Computed values

- Ru6Al5Sn [Cmmm]: PET-MAD-S 1.6 (machine-learned potential) bulk modulus K 198 GPa
- AuCs4H3 [Fmmm], Fmmm order: PBEsol+D3 (remark: doubtful: it includes the strain energy of another functional's geometry) configurational energy (Pmmm ordering taken as zero) -0.070 meV/atom
- Ga3In5As5Sb3 [R3m], +2.4% biaxial strain in the (0001) plane: r2SCAN theoretical energy gap 0.00 eV
- RuTi2PbO6 [Fm-3m], at 8 GPa: WC density of states within about 0.2 eV of the Fermi energy 0.367 states/eV per atom, electron spin polarization in an energy window around EF -100 %, largest single-site spin moment (m_max) 3.321 μ_B
- Zr2Al2TeSe [P4mm], -1% biaxial strain in the (110) plane: revTPSS volume per atom 21.4 A^3/atom
- SnGeSi4N8 [Pm]: HSE06@PBE theoretical energy gap 4.28 eV
- Mn2WB4 [Immm], +1.5% biaxial strain in the (010) plane: PBEsol unit cell dimension a 3.044 Å, cell length b 3.033 Å, unit cell dimension c 12.95 Å, mass density 9.364 g cm⁻³, ⟨dNN⟩ 1.975 Å, shortest bond length from W to its first coordination sphere 2.342 Å
- Ga4P2AsSb [P3m1], -1.5% biaxial strain in the (0001) plane: N12 theoretical energy gap 0.00 eV